DFT results

Within harmonic phonons (r2SCAN, with PBEsol+U's Born charges), CrTl2LiF6 (R-3m) is found to have a zero-point energy by r2SCAN of 42.6 meV per atom, a top of the phonon spectrum by r2SCAN of 582 cm⁻¹, a lowest phonon among the waves that double the cell (negative if imaginary) by r2SCAN of 25 cm⁻¹, a ratio of the lowest phonon gap's upper edge to its lower (1 if there is no gap) by r2SCAN of 1.19, a root-mean-square displacement of Li along one axis at 0 K by r2SCAN of 0.0958 Å and a mean frequency of Li's vibrations by r2SCAN of 294 cm⁻¹.
Within TASK, Si8H3Br3 (P63) is found to have a calculated excess of the least direct gap over the band gap in TASK of 0.08 eV.
W3Zn2O8 (P63mc) (temperature: 300) was studied in r2SCAN+U, where its lattice thermal conductivity in its best direction at 300 K by the Boltzmann equation in r2SCAN+U equals 13.97 W/(m K), its mean lattice thermal conductivity with one isotope of each element at 300 K by the Boltzmann equation in r2SCAN+U equals 11.79 W/(m K), its share of the heat-carrying phonons' scattering that is by four-phonon collisions at 300 K by the Boltzmann equation in r2SCAN+U equals 6.5 %, its free path beyond which half of the heat is carried at 300 K by the Boltzmann equation in r2SCAN+U equals 81.0 nm, its lattice thermal conductivity along a at 300 K by the Boltzmann equation in r2SCAN+U equals 13.97 W/(m K) and its lattice thermal conductivity along b at 300 K by the Boltzmann equation in r2SCAN+U equals 13.97 W/(m K).
Within r²SCAN, the (20-1) surface of Ga4Zr3O12 (C2/m) is found to have a surface energy of 1.14 J/m².
Within r2SCAN+rVV10, ordered SiTe0.5S1.5 (P2221) is found to have a density of 3.16 g/cm³, an energy above competing phases of 35 meV/atom and a cohesive energy of 4.11 eV/atom.
Within r2SCAN+rVV10, Sc3Sb2S (P-3m1) is found to have a shear modulus of 50 GPa and a Young's modulus of 124 GPa.
FeCaLiAs2 (Cccm) was studied in r²SCAN, where its net moment equals 0.00 μB per atom.
GaMn3Ti3Ge2 (P-62m) was studied in r²SCAN, where its net moment equals 0.80 μB per atom.